First-principles data

PBEsol predicts that the neutral F interstitial (F_i) in Ca2CrPO7 (Cm, no. 8) (supercell size: 33 atoms) has a near-Fermi-level density of states (DOS, window half-width ≈ 0.4 eV) of 0.218 states/eV per atom, a spin polarisation of the electronic states near the Fermi level of 84.54 %, a total magnetic moment per cell of 2 μB and a maximum atom-resolved spin moment of 0.590 μB.